Calculated properties

Calculations on the (001) surface of Y3SiTe2 in Immm (ending in Te over Y) with r2SCAN+rVV10 yield a workfunction of 3.19 eV.